Simulation summary

Compound; Method; Remark; Thermochemical onset at 0 K [eV]
gas-phase dissociative ionization e⁻ + MoO2Cl(OMe) → MoO2(OMe) + Cl⁺ + 2 e⁻; r2SCAN-D4//ωB97X-D3(BJ); not checked against measurements; 17.49